{"formula": "intermetallic TaSn(001) surface", "sg": "P2_13, no. 198", "case": "8.1 Å film", "xc": "optB88-vdW", "E_surf [J/m2]": 1.2}
{"formula": "CsIrS2", "sg": "P63/mmc", "case": "(11-20) surface, 7.5 Å film", "xc": "DFT (r2SCAN)", "E_surf [J/m2]": 0.6}
{"formula": "L12 PtCu3(311) surface", "case": "5.5 Å film", "xc": "DFT (r2SCAN)", "E_surf [J/m2]": 1.9}
{"formula": "barium magnesium bismuth fluoride BaMgBiF", "sg": "P4/nmm, no. 129", "case": "(100) surface plane, 9.3 Å film", "xc": "r²SCAN+D3(BJ)-ATM", "E_surf [J/m2]": 0.7}